DFT results

Within DFT-r2SCAN, the (01-1) surface of CuTi7C16O48 (space group P-1, triclinic) is found to have a surface energy σ of 0.72 J m⁻².
Within r²SCANh, CuAg7B24O40 (space group P1, triclinic) is found to have a magnetic moment per atom of 0.00 μ_B/atom.